Simulation summary

At the r²SCAN level, sulfur impurity at the CSL Σ5 (310)[001] symmetric tilt boundary in fcc copper (substituting on the most open Cu site, one solute atom per 0.81 nm²) (remark: this method missed its lab check) shows a segregation energy relative to a substitutional site in bulk Cu (negative = favorable segregation) of -0.40 eV.